First-principles data

At the DFT-HSE06 level, orthorhombic AgInSeS (I212121) shows a calculated minimum direct energy gap of 1.23 eV and a calculated band gap with SOC of 1.21 eV.
According to DFT-PBEsol, trigonal PbSiC2 (P3m1) has a calculated minimum direct energy gap of 0.74 eV.
According to DFT-r2SCAN, triclinic La2N3H3 (P-1) has a calculated minimum direct energy gap of 2.60 eV.
At the DFT-HSE06 level, orthorhombic Ti3O3N2 (Cmcm) shows a calculated minimum direct energy gap of 2.85 eV.